First-principles data

We ran r2SCAN on VNi6Bi [P4/mmm] (biaxial ε_∥ = -2%, (001) plane) and found that its lattice constant a is 3.586 Å, its lattice constant c is 7.505 Å, its density is 10.53 g/cm³, its mean distance to the nearest neighbour is 2.475 Å, its shortest distance from Bi to its first shell of neighbours is 2.536 Å and its longest distance from Bi to its first shell of neighbours is 2.743 Å.

When Ba3Sc2ZrO9 [P-3m1] (biaxial ε_∥ = +3%, (11-20) plane) is calculated with r2SCAN, the lattice constant a is 6.022 Å, the lattice constant c is 7.483 Å, the density is 5.353 g/cm³, the mean distance to the nearest neighbour is 2.267 Å, the shortest distance from Sc to its first shell of neighbours is 2.105 Å and the longest distance from Sc to its first shell of neighbours is 2.183 Å.

When LaCu2Zn2 [I4/mmm] is calculated with r2SCAN, the lattice constant a is 4.118 Å, the lattice constant c is 10.68 Å, the density is 7.280 g/cm³, the mean distance to the nearest neighbour is 2.627 Å, the shortest distance from Zn to its first shell of neighbours is 2.506 Å and the longest distance from Zn to its first shell of neighbours is 2.506 Å.

When lithium stannate (Li2SnO3) [Cmmm] is calculated with HSE06, the lattice constant a is 4.147 Å, the lattice constant b is 9.514 Å, the lattice constant c is 3.132 Å, the density is 4.854 g/cm³, the mean distance to the nearest neighbour is 1.980 Å and the shortest distance from O to its first shell of neighbours is 1.936 Å. In the lab, Li2SnO3 (β, C2/c) shows a density of 4.98 g/cm³ (single crystal, X-ray density, X-ray diffraction).